antipolar orthorhombic (Pbca) HfO$_{2}$ doped with 6.25 cat.% La, charge-compensated by oxygen vacancies on 1.56% of the O sites, +2% biaxial strain relative to the polar phase's (001) plane, lowest-energy orientation for this phase, one Hf$_{30}$La$_{2}$O$_{63}$ SQS cell / r2SCAN+rVV10 / effective coordination number of lanthanum 6.5 / mean bond length around La 2.398 Å / effective coordination number of hafnium 6.7 / mean bond length around Hf 2.144 Å / effective coordination number of oxygen 3.3 / mean bond length around O 2.148 Å
antipolar orthorhombic (Pbca) Hf0.5Zr0.5O2 with La on 3.12% of the cation sites, Gd on 3.12% of the cation sites and compensating vacancies on 1.56% of the O sites, stress-free, one quasi-random Hf15Zr15LaGdO63 cell / r2SCAN+rVV10 / effective coordination number of lanthanum 6.3 / mean bond length around La 2.402 Å / effective coordination number of hafnium 6.7 / mean bond length around Hf 2.129 Å / effective coordination number of zirconium 6.7 / mean bond length around Zr 2.149 Å